Calculated properties

formula  symmetry  theory  separation of the two highest valence bands in the VBM spin channel [eV]
tetragonal ClKMoO₅P  #129  r2SCAN+U  0.09